Computed values

Task: estimate the LDA result for Cu2InGaO4 (P-3m1).
Answer: V/N 12 A^3/atom

Task: estimate the GFN1-xTB (tight binding) result for zincblende SiGe (F-43m).
Answer: V/N 23 A^3/atom

Q: What does AM05 give for Cd2HgS2Se (P3m1) (at 0.5 GPa)?
A: The V/N is 26 A^3/atom.

Task: estimate the PBE+D3(BJ) result for BiVSe4 (P-6m2).
Answer: V/N 23 A^3/atom

Task: estimate the SevenNet-0 (machine-learned potential) result for ZnCdCu2F8 (Cmme).
Answer: V/N 12 A^3/atom

Q: What does PBEsol give for Nb2Mo (Fmmm)?
A: The V/N is 17 A^3/atom.

Task: estimate the PBE result for PbSiGe2 (P1) (P1 ordering, 58% unlike pairs).
Answer: V/N 27 A^3/atom

Task: estimate the GFN1-xTB (tight binding) result for Ti3NbN4 (P4/mmm) (under uniaxial strain of +1.2% in the [110] direction).
Answer: V/N 9 A^3/atom